Within r2SCAN, the (103) surface of CaNiN (P42/mmc) (no spin) is found to have a surface energy of 1.54 J/m². Within r2SCAN, a (100) slab of ordered Hf0.5Ti0.5NiGe (P-4m2) (without spin polarization) (remark: may be polar) is found to have a surface energy of 2.35 J/m².